r²SCAN+rVV10 predicts that the band of the Si-O stretch of O bonded to Mo and Si (mixed with the Mo-O stretch of O bonded to Mo and Si; one mode per cell) at the reacting site after the step O-Mo(NMe2)3* → O-MoH(NMe2)2* + MeN=CH2 (earlier: Mo(NMe2)4 binds at O-H and loses NMe2 as HNMe2) on α-cristobalite SiO2(101) with 4.9 single silanols per nm² (1.6 nm² cell) (remark: such values missed their lab check in r2SCAN+rVV10; the product may have lower forms) has a harmonic frequency of 1033 cm-1 and a harmonic wavenumber after deuteration (H → D) of 1023 cm-1.
HSE06 hybrid DFT gives Ba(Hf)–Fᵢ in monoclinic hafnia (charge 0, spin 1/2, about C1 symmetry, nucleus: O with 3 Hf at 2.05 to 2.16 Å and 1 O at 2.33 Å, 2.33 Å from the atom with the most spin) (remark: a lower, rearranged state exists) a ¹⁷O hyperfine coupling (Axx + Ayy + Azz)/3 of -34.5 MHz, a uniaxial hyperfine constant b of the oxygen-17 nucleus (A∥ = a + 2b) of -31.0 MHz, a nuclear quadrupole coupling constant of ¹⁷O of -2.41 MHz, an EFG asymmetry (Vxx − Vyy)/Vzz of 0.48, a Voronoi spin population of the atom of 0.184 electrons and a spin-up minus spin-down s occupation in the atom's PAW sphere of 0.006 electrons.